Relaxed structures from a DFT study of Ge on Al's site next to Li on Al's site in AlN (P63mc)

They can include metastable forms and reference structures, such as a clean host or a free molecule. Learned potentials proposed many of the starting structures, and made any amorphous part.

A periodic cell (Al148GeLiN150, charge +1, net moment 2 μB), relaxed in DD-r2SCAN (23.6% exact exchange):
300
Lattice="15.468 0 0 -7.734 13.3956 0 0 0 14.8518" pbc="T T T"
Al -0.016 1.788 0
Al 3.063 1.778 0.001
Al 12.38 1.786 -0.001
Al 4.569 4.495 0.025
Al 7.809 4.496 0.02
Al -3.09 7.139 -0.001
Al 6.187 7.145 -0.001
Al 3.083 7.153 -0.001
Al -4.641 9.794 0.006
Al -1.549 9.805 0.005
Al 1.548 9.82 0
Al 7.729 9.821 -0.001
Al -6.211 12.512 0.001
N -0.005 1.787 1.891
N 3.077 1.785 1.892
N 9.299 1.79 1.895
N 12.381 1.789 1.891
N -1.546 4.468 1.89
N 1.545 4.464 1.889
N 4.631 4.467 1.895
N 7.744 4.469 1.893
N 10.831 4.467 1.891
N -3.092 7.146 1.889
N -0.001 7.145 1.888
N 3.091 7.143 1.889
N 6.187 7.14 1.89
N 9.284 7.146 1.888
N -4.64 9.819 1.89
N -1.55 9.825 1.889
N 1.546 9.817 1.891
N 4.64 9.82 1.889
N 7.734 9.821 1.89
N -6.186 12.5 1.888
N -3.1 12.492 1.87
N 0 12.49 1.891
N 3.093 12.501 1.888
N 6.188 12.501 1.888
N 6.187 1.79 2.104
Al 1.528 0.892 2.481
Al 4.581 0.882 2.49
Al 7.797 0.864 2.473
Al 10.843 0.891 2.474
Al 13.919 0.891 2.477
Al -0.005 3.573 2.477
Al 3.08 3.571 2.487
Al 6.19 3.644 2.498
Al 9.295 3.569 2.485
Al 12.378 3.572 2.476
Al -1.546 6.25 2.476
Al 1.543 6.252 2.476
Al 4.634 6.264 2.482
Al 7.74 6.264 2.481
Al 10.831 6.251 2.477
Al -3.093 8.924 2.482
Al 0.002 8.926 2.477
Al 3.094 8.93 2.477
Al 6.185 8.931 2.475
Al 9.276 8.927 2.479
Al -4.668 11.588 2.487
Al -1.526 11.595 2.487
Al 1.556 11.599 2.474
Al 4.64 11.607 2.473
Al 7.726 11.606 2.476
N 1.545 0.891 4.368
N 4.635 0.885 4.365
N 7.736 0.891 4.364
N 10.83 0.891 4.365
N 13.921 0.891 4.367
N 0 3.571 4.366
N 3.092 3.57 4.371
N 6.186 3.575 4.373
N 9.282 3.573 4.371
N 12.375 3.572 4.366
N 4.639 6.249 4.368
N -1.547 6.252 4.366
N 1.546 6.251 4.365
N 7.734 6.251 4.368
N 10.828 6.253 4.366
N -3.094 8.931 4.368
N -0.003 8.932 4.366
N 3.093 8.929 4.366
N 6.187 8.929 4.365
N 9.281 8.931 4.367
N -4.637 11.611 4.364
N -1.554 11.612 4.364
N 1.545 11.608 4.364
N 4.64 11.608 4.364
N 7.735 11.608 4.365
Al -0.005 1.786 4.954
Al 3.084 1.787 4.96
Al 6.19 1.783 4.954
Al 9.289 1.787 4.953
Al 12.376 1.786 4.952
Al -1.547 4.466 4.952
Al 1.541 4.467 4.954
Al 4.632 4.469 4.963
Al 7.743 4.469 4.962
Al 10.832 4.467 4.953
Al -3.093 7.143 4.953
Al -0.001 7.144 4.952
Al 3.09 7.146 4.953
Al 6.187 7.146 4.954
Al 9.283 7.145 4.954
Al -4.641 9.82 4.957
Al -1.548 9.82 4.956
Al 1.547 9.822 4.952
Al 4.64 9.823 4.951
Al 7.732 9.823 4.953
Al -6.192 12.502 4.956
Al -3.095 12.495 4.97
Al 0.002 12.498 4.955
Al 3.095 12.501 4.951
Al 6.185 12.501 4.952
N 0 1.786 6.843
N 3.094 1.784 6.845
N 6.185 1.785 6.84
N 9.279 1.785 6.84
N 12.374 1.786 6.841
N -1.547 4.466 6.841
N 1.545 4.465 6.842
N 4.64 4.464 6.848
N 7.733 4.464 6.847
N 10.828 4.466 6.841
N -3.094 7.146 6.843
N -0.001 7.145 6.842
N 3.092 7.144 6.842
N 6.186 7.145 6.841
N 9.281 7.145 6.842
N -4.641 9.825 6.844
N -1.548 9.825 6.844
N 1.545 9.824 6.841
N 4.64 9.823 6.841
N 7.733 9.823 6.842
N -6.187 12.501 6.844
N -0.002 12.503 6.841
N 3.093 12.502 6.84
N 6.187 12.501 6.841
N -3.095 12.503 6.85
Al 1.543 0.892 7.429
Al 4.64 0.895 7.434
Al 7.735 0.893 7.429
Al 10.828 0.891 7.426
Al 13.919 0.892 7.426
Al -0.002 3.572 7.427
Al 3.089 3.572 7.427
Al 6.187 3.57 7.432
Al 9.285 3.571 7.425
Al 12.375 3.572 7.426
Al -1.547 6.251 7.427
Al 1.545 6.252 7.427
Al 4.639 6.255 7.426
Al 7.734 6.255 7.426
Al 10.828 6.251 7.427
Al -3.094 8.93 7.428
Al 0 8.93 7.427
Al 3.093 8.932 7.426
Al 6.185 8.932 7.426
Al 9.279 8.93 7.427
Al -4.644 11.608 7.433
Al -1.545 11.608 7.432
Al 1.548 11.61 7.427
Al 4.639 11.609 7.426
Al 7.731 11.609 7.428
N 1.545 0.892 9.319
N 4.64 0.895 9.323
N 7.732 0.894 9.318
N 10.827 0.892 9.315
N 13.92 0.892 9.316
N -0.001 3.572 9.317
N 3.089 3.571 9.315
N 6.187 3.57 9.328
N 9.284 3.572 9.312
N 12.375 3.572 9.315
N -1.547 6.252 9.317
N 1.545 6.252 9.317
N 4.639 6.255 9.314
N 7.734 6.255 9.314
N 10.828 6.252 9.317
N -3.094 8.931 9.319
N -0.001 8.931 9.318
N 3.092 8.932 9.316
N 6.186 8.931 9.317
N 9.28 8.931 9.318
N -4.643 11.61 9.323
N -1.546 11.61 9.322
N 1.545 11.611 9.317
N 4.638 11.61 9.317
N 7.732 11.61 9.319
Al -0.004 1.787 9.9
Al 3.089 1.787 9.901
Al 6.189 1.78 9.909
Al 9.282 1.786 9.903
Al 12.373 1.786 9.9
Al -1.548 4.465 9.899
Al 1.542 4.466 9.9
Al 4.632 4.47 9.886
Al 7.744 4.47 9.885
Al 10.83 4.465 9.899
Al -3.093 7.143 9.9
Al -0.001 7.145 9.9
Al 3.09 7.147 9.899
Al 6.186 7.146 9.898
Al 9.282 7.145 9.898
Al -4.642 9.821 9.899
Al -1.546 9.822 9.9
Al 1.546 9.826 9.9
Al 4.638 9.825 9.9
Al 7.731 9.823 9.9
Al -6.192 12.504 9.901
Al -3.095 12.503 9.895
Al 0.003 12.506 9.904
Al 3.093 12.504 9.903
Al 6.184 12.503 9.901
N -0.003 1.786 11.79
N 3.088 1.789 11.791
N 6.183 1.784 11.816
N 9.283 1.791 11.787
N 12.374 1.787 11.789
N -1.547 4.467 11.79
N 1.544 4.466 11.792
N 4.63 4.471 11.777
N 7.745 4.471 11.776
N 10.831 4.467 11.79
N -3.093 7.146 11.792
N -0.001 7.146 11.792
N 3.091 7.146 11.791
N 6.187 7.143 11.792
N 9.283 7.146 11.791
N -4.641 9.823 11.794
N -1.548 9.825 11.796
N 1.545 9.825 11.791
N 4.639 9.823 11.792
N 7.732 9.822 11.792
N -6.188 12.502 11.797
N -3.096 12.499 11.788
N -0.003 12.503 11.794
N 3.091 12.504 11.794
N 6.185 12.502 11.792
Al 6.189 3.581 12.287
Al -4.643 11.607 12.346
Al -1.546 11.613 12.344
Al 1.539 0.896 12.376
Al 4.627 0.889 12.377
Al 7.747 0.895 12.417
Al 10.827 0.896 12.38
Al 13.917 0.893 12.374
Al -0.004 3.572 12.372
Al 3.087 3.572 12.367
Al 9.288 3.57 12.37
Al 12.376 3.571 12.373
Al -1.547 6.251 12.373
Al 1.544 6.252 12.372
Al 4.636 6.255 12.365
Al 7.737 6.254 12.366
Al 10.83 6.251 12.373
Al -3.094 8.928 12.372
Al 0.002 8.931 12.372
Al 3.092 8.933 12.372
Al 6.184 8.931 12.374
Al 9.277 8.93 12.37
Al 1.546 11.611 12.378
Al 4.637 11.61 12.375
Al 7.728 11.608 12.372
N 6.188 3.806 14.188
N 4.534 0.826 14.254
N 1.52 0.891 14.269
N 7.82 0.862 14.265
N 10.849 0.894 14.269
N 13.92 0.89 14.265
N -0.004 3.572 14.265
N 3.085 3.562 14.266
N 9.297 3.575 14.266
N 12.381 3.573 14.266
N -1.546 6.253 14.265
N 1.545 6.25 14.267
N 4.635 6.256 14.263
N 7.74 6.26 14.262
N 10.83 6.253 14.267
N -3.094 8.93 14.267
N -0.005 8.936 14.266
N 3.092 8.929 14.265
N 6.186 8.927 14.267
N 9.28 8.935 14.264
N -4.632 11.599 14.271
N -1.574 11.622 14.271
N 1.544 11.594 14.269
N 4.64 11.606 14.266
N 7.736 11.604 14.266
Li 6.183 1.713 14.671
Al 9.288 1.777 14.847
Al 1.532 4.465 14.849
Al -0.002 7.144 14.849
Al 9.29 7.151 14.849
Al 4.638 9.823 14.849
Ge -3.106 12.515 14.843
Al 0.023 12.534 14.85
Al 3.092 12.505 14.845
Al 6.182 12.502 14.848
Al -1.547 4.467 14.85
Al 10.843 4.465 14.85

A periodic cell (Al148GeLiN150, net moment 1 μB), relaxed in DD-r2SCAN (23.6% exact exchange):
300
Lattice="15.468 0 0 -7.734 13.3956 0 0 0 14.8518" pbc="T T T"
Al -0.001 1.787 0.008
Al 3.09 1.785 0.003
Al 6.181 1.789 0.003
Al 9.263 1.797 0.013
Al 12.395 1.794 0.01
Al -1.547 4.466 0
Al 1.544 4.466 0.001
Al 4.639 4.468 0.003
Al 7.732 4.469 0.001
Al 10.826 4.469 0.003
Al -3.096 7.145 0
Al -0.002 7.143 0
Al 3.091 7.144 0.008
Al 9.279 7.147 0.001
Al 6.187 7.15 0.008
Al -4.644 9.823 0.001
Al -1.551 9.822 0.003
Al 1.55 9.801 0.01
Al 7.73 9.825 0.007
Al -6.193 12.499 0.008
Al -3.098 12.501 0.001
Al -0.019 12.511 0.013
Ge 3.087 12.506 0.048
Al 4.638 9.796 0.058
Al 6.209 12.518 0.058
N 0.007 1.809 1.894
N 3.094 1.787 1.892
N 6.186 1.786 1.892
N 9.272 1.805 1.893
N 12.371 1.793 1.89
N -1.55 4.469 1.89
N 1.544 4.466 1.891
N 4.639 4.464 1.892
N 7.735 4.465 1.89
N 10.827 4.469 1.892
N -3.095 7.144 1.89
N -0.006 7.144 1.89
N 3.076 7.126 1.894
N 6.2 7.127 1.894
N 9.284 7.143 1.892
N 4.635 9.711 1.885
N -4.638 9.82 1.892
N -1.551 9.821 1.892
N 1.538 9.822 1.89
N 7.74 9.819 1.894
N -6.166 12.499 1.894
N -3.093 12.501 1.89
N -0.021 12.499 1.893
N 2.982 12.566 1.856
N 6.281 12.563 1.885
Li 4.656 11.6 2.293
Al 1.541 0.89 2.47
Al 4.637 0.892 2.474
Al 7.733 0.893 2.476
Al 10.824 0.905 2.476
Al 13.929 0.882 2.471
Al 0 3.578 2.476
Al 3.091 3.573 2.474
Al 6.186 3.574 2.474
Al 9.278 3.582 2.478
Al 12.374 3.575 2.477
Al 1.541 6.247 2.476
Al 7.737 6.25 2.476
Al -1.55 6.253 2.475
Al 4.64 6.257 2.47
Al 10.828 6.254 2.476
Al -3.096 8.928 2.476
Al -0.003 8.928 2.477
Al 3.107 8.929 2.471
Al 6.173 8.934 2.467
Al 9.278 8.932 2.475
Al -4.638 11.607 2.476
Al -1.557 11.606 2.478
Al 1.534 11.606 2.476
Al 7.723 11.619 2.467
N 1.547 0.894 4.367
N 4.64 0.892 4.367
N 7.733 0.893 4.368
N 10.822 0.899 4.365
N 13.925 0.911 4.372
N -0.001 3.58 4.369
N 3.092 3.573 4.367
N 6.188 3.572 4.367
N 9.281 3.576 4.369
N 12.372 3.574 4.369
N 1.539 6.248 4.369
N 7.74 6.246 4.369
N -1.549 6.252 4.367
N 4.639 6.25 4.367
N 10.829 6.251 4.368
N -3.093 8.929 4.368
N -0.003 8.93 4.369
N 3.08 8.918 4.372
N 6.199 8.917 4.371
N 9.285 8.928 4.369
N -4.633 11.607 4.369
N -1.55 11.607 4.369
N 1.538 11.61 4.365
N 7.751 11.605 4.371
N 4.64 11.609 4.602
Al 0.005 1.796 4.948
Al 3.093 1.787 4.948
Al 6.184 1.787 4.95
Al 4.639 4.465 4.948
Al 3.087 7.134 4.948
Al 6.192 7.135 4.947
Al 4.641 9.755 4.941
Al 7.737 9.821 4.947
Al -6.177 12.502 4.947
Al 6.246 12.535 4.941
Al 9.274 1.795 4.951
Al 12.376 1.789 4.951
Al -1.548 4.467 4.951
Al 1.546 4.465 4.952
Al 7.733 4.465 4.953
Al 10.827 4.468 4.952
Al -3.095 7.144 4.952
Al -0.003 7.143 4.951
Al 9.282 7.144 4.951
Al -4.64 9.822 4.951
Al -1.55 9.821 4.952
Al 1.545 9.819 4.951
Al -3.095 12.503 4.953
Al -0.011 12.503 4.951
Al 3.039 12.533 4.964
N 0.001 1.788 6.842
N 3.094 1.787 6.841
N 6.186 1.786 6.842
N 9.279 1.787 6.843
N 12.372 1.787 6.844
N -1.548 4.466 6.843
N 1.547 4.465 6.844
N 4.64 4.464 6.841
N 7.733 4.464 6.844
N 10.826 4.466 6.844
N -3.094 7.144 6.843
N -0.002 7.144 6.843
N 3.092 7.141 6.842
N 6.187 7.141 6.841
N 9.28 7.143 6.843
N -4.64 9.823 6.843
N -1.548 9.824 6.844
N 1.544 9.824 6.844
N 4.639 9.817 6.839
N 7.735 9.822 6.842
N -6.184 12.504 6.841
N -3.094 12.504 6.844
N -0.002 12.503 6.843
N 6.192 12.506 6.839
N 3.087 12.506 6.85
Al 1.548 0.894 7.424
Al 4.639 0.894 7.426
Al 7.731 0.894 7.426
Al 10.827 0.901 7.43
Al 13.922 0.898 7.424
Al 0 3.573 7.426
Al 3.093 3.572 7.425
Al 6.185 3.572 7.426
Al 9.279 3.574 7.427
Al 12.374 3.575 7.426
Al 1.545 6.25 7.426
Al 4.64 6.25 7.424
Al -1.548 6.252 7.427
Al 7.734 6.251 7.426
Al 10.827 6.252 7.426
Al -3.095 8.93 7.426
Al -0.003 8.929 7.426
Al 3.089 8.926 7.424
Al 6.192 8.926 7.423
Al 9.281 8.929 7.424
Al -4.64 11.609 7.426
Al -1.55 11.609 7.427
Al 1.539 11.606 7.43
Al 4.644 11.607 7.417
Al 7.739 11.607 7.422
N 1.546 0.893 9.315
N 4.639 0.893 9.318
N 7.732 0.893 9.318
N 10.826 0.894 9.321
N 13.92 0.893 9.315
N -0.001 3.573 9.317
N 3.093 3.572 9.317
N 6.186 3.572 9.318
N 9.279 3.573 9.318
N 12.373 3.573 9.317
N -1.548 6.252 9.318
N 1.545 6.251 9.317
N 4.639 6.251 9.315
N 7.733 6.251 9.317
N 10.826 6.252 9.317
N -3.095 8.93 9.317
N -0.002 8.93 9.317
N 3.093 8.93 9.315
N 6.186 8.93 9.314
N 9.28 8.93 9.315
N -4.641 11.61 9.317
N -1.548 11.61 9.318
N 1.544 11.609 9.321
N 4.64 11.609 9.309
N 7.733 11.61 9.314
Al 0.001 1.786 9.9
Al 3.092 1.786 9.902
Al 6.184 1.787 9.902
Al 9.277 1.789 9.899
Al 12.377 1.789 9.898
Al -1.547 4.466 9.901
Al 1.546 4.465 9.901
Al 4.639 4.466 9.902
Al 7.732 4.467 9.901
Al 10.827 4.467 9.9
Al -3.095 7.145 9.901
Al -0.001 7.143 9.901
Al 3.093 7.143 9.9
Al 6.186 7.144 9.9
Al 9.279 7.145 9.901
Al -4.642 9.823 9.901
Al -1.549 9.823 9.9
Al 1.545 9.819 9.898
Al 4.641 9.823 9.897
Al 7.733 9.823 9.898
Al -6.188 12.503 9.9
Al -3.097 12.503 9.901
Al -0.005 12.504 9.899
Al 3.096 12.501 9.89
Al 6.188 12.502 9.897
N -0.002 1.785 11.79
N 3.092 1.786 11.793
N 6.186 1.786 11.794
N 9.28 1.786 11.793
N 12.373 1.786 11.79
N -1.548 4.465 11.792
N 1.545 4.465 11.791
N 4.639 4.466 11.793
N 7.733 4.466 11.792
N 10.826 4.466 11.791
N -3.095 7.145 11.792
N -0.001 7.145 11.792
N 3.093 7.145 11.79
N 6.185 7.146 11.79
N 9.279 7.145 11.791
N -4.642 9.824 11.791
N -1.548 9.823 11.791
N 1.545 9.824 11.79
N 4.639 9.828 11.79
N 7.732 9.824 11.786
N -6.19 12.503 11.79
N -3.095 12.503 11.792
N -0.001 12.503 11.793
N 3.094 12.502 11.786
N 6.182 12.501 11.79
Al 10.828 0.892 12.346
Al 1.547 11.609 12.346
Al 1.544 0.892 12.379
Al 4.637 0.893 12.377
Al 7.731 0.894 12.376
Al 13.922 0.892 12.377
Al -0.001 3.571 12.377
Al 3.092 3.573 12.378
Al 6.185 3.574 12.377
Al 9.279 3.576 12.374
Al 12.373 3.574 12.374
Al -1.548 6.252 12.376
Al 1.547 6.251 12.377
Al 4.639 6.253 12.379
Al 7.732 6.254 12.376
Al 10.825 6.253 12.376
Al -3.097 8.931 12.376
Al -0.003 8.929 12.374
Al 3.095 8.929 12.377
Al 6.187 8.932 12.377
Al 9.277 8.932 12.377
Al -4.645 11.609 12.376
Al -1.551 11.608 12.374
Al 4.64 11.609 12.367
Al 7.732 11.608 12.377
N 1.543 0.891 14.269
N 4.64 0.892 14.268
N 7.735 0.892 14.269
N 10.827 0.874 14.259
N 13.917 0.897 14.26
N -0.003 3.573 14.265
N 3.092 3.572 14.268
N 6.187 3.572 14.268
N 9.284 3.568 14.264
N 12.368 3.569 14.265
N -1.55 6.252 14.266
N 1.544 6.252 14.265
N 4.64 6.254 14.269
N 7.734 6.252 14.265
N 10.826 6.251 14.266
N -3.095 8.931 14.266
N -0.001 8.937 14.265
N 3.088 8.931 14.26
N 6.186 8.937 14.259
N 9.279 8.931 14.266
N -4.642 11.608 14.265
N -1.543 11.608 14.264
N 1.562 11.619 14.259
N 4.614 11.624 14.285
N 7.727 11.606 14.259

A periodic cell (Al148GeLiN150, charge -1), relaxed in DD-r2SCAN (23.6% exact exchange):
300
Lattice="15.468 0 0 -7.734 13.3956 0 0 0 14.8518" pbc="T T T"
Al -0.006 1.783 0.01
Al 3.088 1.784 0.005
Al 6.183 1.788 0.005
Al 9.269 1.792 0.015
Al 12.395 1.788 0.008
Al -1.547 4.464 0.002
Al 1.544 4.466 0.004
Al 4.639 4.47 0.005
Al 7.733 4.469 0.003
Al 10.827 4.467 0.004
Al -3.096 7.145 0.002
Al 0 7.144 0.002
Al 9.278 7.147 0.003
Al 3.093 7.15 0.01
Al 6.186 7.156 0.009
Al -4.645 9.824 0.003
Al -1.549 9.822 0.004
Al 1.555 9.804 0.008
Al 7.726 9.827 0.005
Al -6.199 12.497 0.009
Al -3.098 12.5 0.003
Al -0.011 12.509 0.015
Ge 3.096 12.501 0.047
Al 4.639 9.803 0.052
Al 6.204 12.513 0.052
N 2.978 12.569 1.84
N 0.006 1.81 1.894
N 3.094 1.786 1.893
N 6.187 1.786 1.893
N 9.275 1.804 1.893
N 12.371 1.792 1.887
N -1.55 4.469 1.891
N 1.544 4.466 1.892
N 4.64 4.464 1.893
N 7.736 4.464 1.891
N 10.828 4.468 1.893
N -3.095 7.144 1.892
N -0.006 7.145 1.891
N 3.075 7.126 1.894
N 6.202 7.127 1.893
N 9.285 7.143 1.892
N 4.636 9.7 1.859
N -4.638 9.82 1.892
N -1.55 9.821 1.893
N 1.54 9.822 1.887
N 7.739 9.82 1.889
N -6.165 12.498 1.893
N -3.092 12.5 1.891
N -0.02 12.498 1.893
N 6.292 12.567 1.859
Al 1.537 0.887 2.471
Al 4.638 0.891 2.476
Al 7.737 0.891 2.478
Al 10.83 0.892 2.484
Al 13.926 0.867 2.475
Al -0.001 3.575 2.479
Al 3.091 3.573 2.475
Al 6.187 3.574 2.476
Al 9.28 3.578 2.481
Al 12.375 3.569 2.478
Al 1.543 6.25 2.479
Al -1.549 6.252 2.477
Al 4.64 6.262 2.471
Al 7.735 6.252 2.478
Al 10.827 6.253 2.478
Al -3.096 8.929 2.478
Al 0.003 8.931 2.478
Al 3.118 8.938 2.475
Al 6.164 8.944 2.471
Al 9.273 8.935 2.476
Al -4.641 11.607 2.478
Al -1.553 11.606 2.481
Al 1.548 11.607 2.484
Li 4.665 11.595 2.507
Al 7.71 11.622 2.472
N 1.547 0.894 4.367
N 4.64 0.893 4.368
N 7.732 0.894 4.369
N 10.822 0.896 4.369
N 13.923 0.904 4.374
N -0.001 3.577 4.371
N 3.092 3.572 4.368
N 6.187 3.572 4.368
N 9.28 3.574 4.371
N 12.372 3.573 4.37
N 1.542 6.248 4.371
N 4.639 6.249 4.367
N 7.737 6.247 4.371
N -1.549 6.252 4.369
N 10.828 6.251 4.369
N -3.094 8.929 4.369
N -0.002 8.931 4.37
N 3.085 8.922 4.374
N 6.192 8.923 4.373
N 9.283 8.929 4.369
N -4.636 11.608 4.37
N -1.55 11.609 4.371
N 1.541 11.613 4.369
N 7.743 11.608 4.373
N 4.635 11.612 4.533
Al -0.004 1.784 4.947
Al 3.09 1.785 4.948
Al 12.376 1.777 4.949
Al 4.639 4.468 4.948
Al 3.093 7.148 4.947
Al 6.186 7.149 4.946
Al 1.555 9.826 4.948
Al 4.64 9.845 4.934
Al 7.726 9.828 4.944
Al -6.192 12.5 4.946
Al 6.168 12.491 4.934
Al 6.186 1.786 4.95
Al 9.282 1.784 4.951
Al -1.548 4.464 4.951
Al 1.545 4.465 4.952
Al 7.733 4.466 4.953
Al 10.827 4.464 4.952
Al -3.095 7.144 4.952
Al 0 7.145 4.951
Al 9.279 7.146 4.95
Al -4.643 9.824 4.95
Al -1.547 9.823 4.952
Al -3.095 12.502 4.953
Al 0.002 12.502 4.951
Al 3.114 12.49 4.954
N 0.004 1.793 6.843
N 3.095 1.787 6.842
N 6.185 1.787 6.843
N 9.275 1.792 6.845
N 12.371 1.789 6.845
N -1.548 4.467 6.844
N 1.547 4.465 6.844
N 4.639 4.463 6.842
N 7.732 4.464 6.845
N 10.826 4.467 6.844
N -3.095 7.144 6.844
N -0.003 7.144 6.844
N 3.089 7.136 6.843
N 6.189 7.136 6.842
N 9.281 7.143 6.843
N -4.639 9.823 6.843
N -1.549 9.823 6.844
N 1.542 9.824 6.845
N 7.736 9.822 6.843
N -6.179 12.504 6.842
N -3.094 12.504 6.845
N -0.008 12.504 6.845
N 4.639 9.795 6.856
N 3.066 12.518 6.866
N 6.211 12.517 6.856
Al 1.546 0.893 7.421
Al 4.638 0.894 7.425
Al 7.732 0.894 7.424
Al 10.823 0.896 7.426
Al 13.925 0.893 7.42
Al 0 3.573 7.424
Al 3.093 3.572 7.425
Al 6.185 3.573 7.425
Al 9.279 3.574 7.425
Al 12.374 3.571 7.423
Al -1.548 6.251 7.426
Al 1.546 6.25 7.424
Al 4.64 6.251 7.421
Al 7.733 6.251 7.424
Al 10.826 6.252 7.426
Al -3.096 8.93 7.426
Al 0 8.931 7.423
Al 3.095 8.926 7.42
Al 6.185 8.927 7.418
Al 9.278 8.931 7.422
Al -4.641 11.61 7.424
Al -1.55 11.61 7.425
Al 1.542 11.611 7.426
Al 4.642 11.608 7.355
Al 7.736 11.612 7.419
N 1.548 0.894 9.315
N 4.639 0.894 9.319
N 7.731 0.894 9.318
N 10.825 0.901 9.321
N 13.921 0.9 9.316
N -0.001 3.574 9.317
N 3.093 3.572 9.318
N 6.186 3.572 9.319
N 9.279 3.574 9.318
N 12.373 3.577 9.316
N 1.544 6.25 9.317
N 4.639 6.249 9.315
N 7.734 6.25 9.317
N -1.549 6.252 9.318
N 10.827 6.252 9.317
N -3.095 8.93 9.318
N -0.005 8.928 9.316
N 3.087 8.926 9.316
N 6.191 8.926 9.314
N 9.283 8.928 9.314
N -4.64 11.609 9.317
N -1.55 11.609 9.319
N 1.538 11.607 9.321
N 4.64 11.609 9.286
N 7.739 11.608 9.314
Al 0 1.786 9.897
Al 3.091 1.786 9.902
Al 6.185 1.787 9.902
Al 9.278 1.788 9.897
Al 12.376 1.789 9.893
Al -1.547 4.466 9.9
Al 1.546 4.465 9.901
Al 4.639 4.467 9.902
Al 7.732 4.467 9.901
Al 10.827 4.467 9.899
Al -3.095 7.145 9.901
Al -0.001 7.143 9.9
Al 3.093 7.143 9.897
Al 6.186 7.145 9.897
Al 9.279 7.145 9.899
Al -4.643 9.823 9.9
Al -1.549 9.823 9.899
Al 1.545 9.819 9.893
Al 4.641 9.828 9.875
Al 7.734 9.823 9.893
Al -6.189 12.503 9.897
Al -3.097 12.503 9.901
Al -0.004 12.503 9.897
Al 3.099 12.499 9.868
Al 6.183 12.499 9.875
N 0.001 1.787 11.787
N 3.092 1.786 11.793
N 6.186 1.786 11.794
N 9.278 1.787 11.792
N 12.372 1.789 11.785
N -1.548 4.465 11.791
N 1.546 4.465 11.792
N 4.639 4.465 11.793
N 7.733 4.465 11.793
N 10.826 4.466 11.791
N -3.095 7.145 11.792
N -0.001 7.144 11.791
N 3.093 7.143 11.787
N 6.185 7.143 11.787
N 9.28 7.144 11.79
N -4.641 9.823 11.791
N -1.549 9.823 11.791
N 1.543 9.823 11.785
N 4.639 9.827 11.774
N 7.735 9.822 11.78
N -6.187 12.504 11.787
N -3.095 12.503 11.793
N -0.002 12.504 11.792
N 3.093 12.502 11.77
N 6.183 12.501 11.774
Al 10.829 0.889 12.339
Al 1.551 11.609 12.339
Al 4.639 11.609 12.35
Al 1.543 0.891 12.379
Al 4.637 0.893 12.378
Al 7.732 0.894 12.377
Al 13.921 0.889 12.368
Al -0.001 3.57 12.377
Al 3.092 3.573 12.379
Al 6.185 3.574 12.378
Al 9.28 3.574 12.375
Al 12.374 3.572 12.374
Al -1.548 6.251 12.376
Al 1.548 6.252 12.377
Al 4.64 6.254 12.379
Al 7.731 6.255 12.377
Al 10.825 6.253 12.377
Al -3.097 8.931 12.377
Al -0.001 8.93 12.374
Al 3.097 8.931 12.368
Al 6.186 8.934 12.368
Al 9.276 8.933 12.376
Al -4.645 11.61 12.377
Al -1.55 11.608 12.375
Al 7.729 11.608 12.368
N 10.828 0.873 14.25
N 13.917 0.898 14.248
N 3.087 8.931 14.248
N 6.188 8.937 14.246
N 1.564 11.618 14.25
N 7.728 11.604 14.246
N 1.543 0.891 14.268
N 4.64 0.892 14.269
N 7.736 0.891 14.269
N -0.003 3.573 14.265
N 3.092 3.572 14.269
N 6.187 3.572 14.269
N 9.284 3.567 14.265
N 12.368 3.569 14.264
N -1.549 6.252 14.267
N 1.544 6.252 14.265
N 4.64 6.255 14.268
N 7.734 6.252 14.265
N 10.826 6.251 14.267
N -3.094 8.931 14.267
N -0.001 8.936 14.264
N 9.28 8.93 14.265
N -4.641 11.609 14.265
N -1.542 11.608 14.265
N 4.614 11.624 14.26
